Calculated properties

Compound  Symmetry  System  Functional  Remark  Result
Hf2MoMn3  R-3m, no. 166  -  PBEsol+DMFT  -  largest paramagnetic-state d-shell local moment at long times 1.025 μ_B; maximum short-time (τ = 0) d-shell moment 2.292 μ_B; quasiparticle mass enhancement 2.046
RhCo5  P-62m  -  PBEsol+DMFT  -  largest paramagnetic-state d-shell local moment at long times 0.730 μ_B; maximum short-time (τ = 0) d-shell moment 1.624 μ_B; quasiparticle mass enhancement 2.007
Fe6CoPt2Ni  P4mm, no. 99  -  PBEsol+DMFT  -  largest paramagnetic-state d-shell local moment at long times 2.741 μ_B; maximum short-time (τ = 0) d-shell moment 2.918 μ_B
Hf2TiO5  Cmc21  -  PBEsol+DMFT  -  largest paramagnetic-state d-shell local moment at long times 1.879 μ_B; maximum short-time (τ = 0) d-shell moment 2.032 μ_B
CoTiCl6  R-3, no. 148  -  PBEsol+DMFT  -  largest paramagnetic-state d-shell local moment at long times 2.962 μ_B; maximum short-time (τ = 0) d-shell moment 2.974 μ_B
NbCrPt6  P-6m2, no. 187  -  PBEsol+DMFT  -  largest paramagnetic-state d-shell local moment at long times 3.742 μ_B; maximum short-time (τ = 0) d-shell moment 3.943 μ_B
V3CP  Cmcm  -1% biaxial strain in the (001) plane  PBEsol+DMFT  -  largest paramagnetic-state d-shell local moment at long times 0.161 μ_B; maximum short-time (τ = 0) d-shell moment 1.810 μ_B; quasiparticle mass enhancement 1.229
Ni5AlSe2  I4/mmm, no. 139  -  PBEsol+DMFT  -  largest paramagnetic-state d-shell local moment at long times 0.073 μ_B; maximum short-time (τ = 0) d-shell moment 1.020 μ_B; quasiparticle mass enhancement 1.380
Zr3Pd2Ni2Bi2P2  Pm, no. 6  -  PBEsol+DMFT  -  largest paramagnetic-state d-shell local moment at long times 0.039 μ_B; maximum short-time (τ = 0) d-shell moment 0.977 μ_B; quasiparticle mass enhancement 1.073
half-Heusler ErNiSb  F-43m  +2% biaxial strain in the (110) plane  PBEsol+DMFT  -  largest paramagnetic-state d-shell local moment at long times 0.000 μ_B; maximum short-time (τ = 0) d-shell moment 0.953 μ_B
Re13Fe3  Amm2, no. 38  -  PBEsol+DMFT  -  largest paramagnetic-state d-shell local moment at long times 0.695 μ_B; maximum short-time (τ = 0) d-shell moment 1.929 μ_B; quasiparticle mass enhancement 1.348
tetragonal TaRu  -  -1% biaxial strain in the (100) plane  PBEsol+DMFT  -  largest paramagnetic-state d-shell local moment at long times 0.106 μ_B; maximum short-time (τ = 0) d-shell moment 1.499 μ_B; quasiparticle mass enhancement 1.080
CoAl2TeO8  Cmmm  -  PBEsol+DMFT  -  largest paramagnetic-state d-shell local moment at long times 0.951 μ_B; maximum short-time (τ = 0) d-shell moment 1.504 μ_B
NbMoW5  Cm, no. 8  -  PBEsol+DMFT  -  largest paramagnetic-state d-shell local moment at long times 0.057 μ_B; maximum short-time (τ = 0) d-shell moment 1.716 μ_B; quasiparticle mass enhancement 1.024
VHf2Se6  P-31m, no. 162  -  PBEsol+DMFT  -  largest paramagnetic-state d-shell local moment at long times 1.351 μ_B; maximum short-time (τ = 0) d-shell moment 2.096 μ_B; quasiparticle mass enhancement 2.185
Ni2P  I4/mcm  -  PBEsol+DMFT  -  largest paramagnetic-state d-shell local moment at long times 0.062 μ_B; maximum short-time (τ = 0) d-shell moment 0.981 μ_B; quasiparticle mass enhancement 1.265
Ti4Mo3  Cm, no. 8  +1% biaxial strain in the (010) plane  PBEsol+DMFT  -  largest paramagnetic-state d-shell local moment at long times 0.175 μ_B; maximum short-time (τ = 0) d-shell moment 1.757 μ_B; quasiparticle mass enhancement 1.161
NiSi2P3  Cm, no. 8  Cm order  PBEsol+DMFT  -  largest paramagnetic-state d-shell local moment at long times 0.087 μ_B; maximum short-time (τ = 0) d-shell moment 0.986 μ_B; quasiparticle mass enhancement 1.186
NbS2H  R3m, no. 160  -  PBEsol+DMFT  -  largest paramagnetic-state d-shell local moment at long times 0.002 μ_B; maximum short-time (τ = 0) d-shell moment 1.643 μ_B
Nb4HgAlC2  P-6m2, no. 187  -  PBEsol+DMFT  -  largest paramagnetic-state d-shell local moment at long times 0.102 μ_B; maximum short-time (τ = 0) d-shell moment 1.707 μ_B; quasiparticle mass enhancement 1.081
Ta2Ni2Zn3  C2/m, no. 12  -  PBEsol+DMFT  -  largest paramagnetic-state d-shell local moment at long times 0.042 μ_B; maximum short-time (τ = 0) d-shell moment 1.009 μ_B; quasiparticle mass enhancement 1.090
BaLaNiSbO6  Cm, no. 8  at 8 GPa  PBEsol+DMFT  -  largest paramagnetic-state d-shell local moment at long times 1.851 μ_B; maximum short-time (τ = 0) d-shell moment 1.894 μ_B
Cu2Sb-type MnAlGe  -  -  PBEsol+DMFT  -  largest paramagnetic-state d-shell local moment at long times 1.806 μ_B; maximum short-time (τ = 0) d-shell moment 2.489 μ_B
HgCr2O4  I41/amd  -3% biaxial strain in the (100) plane, other dimensions held  PBEsol+DMFT  -  largest paramagnetic-state d-shell local moment at long times 2.916 μ_B; maximum short-time (τ = 0) d-shell moment 3.054 μ_B
PtNi6Au  P4/mmm  -  PBEsol+DMFT  -  largest paramagnetic-state d-shell local moment at long times 0.384 μ_B; maximum short-time (τ = 0) d-shell moment 1.049 μ_B; quasiparticle mass enhancement 2.236
Mo3Co3Cu  R3m, no. 160  at 8 GPa  PBEsol+DMFT  -  largest paramagnetic-state d-shell local moment at long times 0.394 μ_B; maximum short-time (τ = 0) d-shell moment 1.748 μ_B; quasiparticle mass enhancement 1.514
CrMo2O8  P-3m1  -  PBEsol+DMFT  -  largest paramagnetic-state d-shell local moment at long times 1.896 μ_B; maximum short-time (τ = 0) d-shell moment 2.285 μ_B
MnCo2Ge  Fm-3m  -  PBEsol+DMFT  -  largest paramagnetic-state d-shell local moment at long times 3.368 μ_B; maximum short-time (τ = 0) d-shell moment 3.554 μ_B
La2FeIr4Ge3  P-4m2, no. 115  -  PBEsol+DMFT  not the ground state  largest paramagnetic-state d-shell local moment at long times 2.235 μ_B; maximum short-time (τ = 0) d-shell moment 2.575 μ_B
KRuBi2O6  R3  -3.6% biaxial strain in the (0001) plane  PBEsol+DMFT  -  largest paramagnetic-state d-shell local moment at long times 1.703 μ_B; maximum short-time (τ = 0) d-shell moment 2.178 μ_B
Fe2Co  P-3m1, no. 164  +1.2% biaxial strain in the (0001) plane  PBEsol+DMFT  -  largest paramagnetic-state d-shell local moment at long times 1.961 μ_B; maximum short-time (τ = 0) d-shell moment 2.442 μ_B
Fe4Ti3Si  Im-3m, no. 229  at 15 GPa  PBEsol+DMFT  -  largest paramagnetic-state d-shell local moment at long times 0.054 μ_B; maximum short-time (τ = 0) d-shell moment 1.613 μ_B; quasiparticle mass enhancement 1.249